Calculated properties

- ScCo2Zn in Cmcm: vdW-DF-cx (remark: doubtful: it includes the strain energy of another functional's geometry) formation energy from the elements -0.27 eV per atom
- MgIrCuAl in F-43m, point defect Ni_Ir, 1 of 8 replaced: DFT (LDA) (remark: doubtful: it includes the strain energy of another functional's geometry) substitution energy E_sub 0.64 eV
- Ti4Nb4Mo7Pb in Imma, far configuration: r2SCAN+SOC density of states within about 0.4 eV of the Fermi energy 0.938 states/eV per atom
- ordered Ga0.75Al0.25P in C2221: PBE0 calculated largest Eg near the Fermi energy 2.940 eV, calculated energy gap between occupied and unoccupied states 2.940 eV